Calculations on substitutional Ga on the Si site at the 90° Shockley partial dislocation in Si in Fd-3m (Burgers vector 1/6⟨112⟩, line along ⟨110⟩, glide plane (111), core structure: glide set, with the double-period reconstruction, one defect per 15.4 Å of line) with HSE06 on r2SCAN geometries (remark: the same calculation in r2SCAN missed its lab check) yield a binding energy to the dislocation (positive = attractive) at a Fermi level 0.09 eV above the VBM of 0.41 eV and a binding energy to the dislocation (positive = attractive) at a Fermi level 0.97 eV above the VBM of 0.41 eV. With r2SCAN, we obtain for B on C's site at the Si core of the Frank partial of vacancy type in SiC in P63mc (4H polytype, Burgers vector 1/4[0001], line along ⟨11-20⟩, fault plane (0001), lowest core structure found, one defect per 12.3 Å of line) (remark: this method missed its lab check in Si) an E_b to the dislocation (q = -1, E_b > 0 attractive) of 1.16 eV and an E_b to the dislocation (q = 0, E_b > 0 attractive) of 1.47 eV.